We ran HSE06 ΔSCF on r²SCAN+rVV10 geometries on a surface Zn atom (bonded to 3 O, and to N of the adsorbate; 0.1 Å above the adsorbate-free surface's top heavy atom) beside the adsorbed product of the step SiH3* → SiH2* + H* (earlier: SiH3(NiPr2) dissociates at its bond to NiPr2) on clean wurtzite ZnO(10-10) (adsorbed at an areal density of 0.75/nm²) (remark: its lab check passed, but had no case like this; its calibration, in a metal, may not carry over; the product may have lower forms) and found that its Zn 2p3/2 binding energy (referenced to the vacuum level of the adsorbate-free surface, calibrated to one measured line) is 1026.00 eV.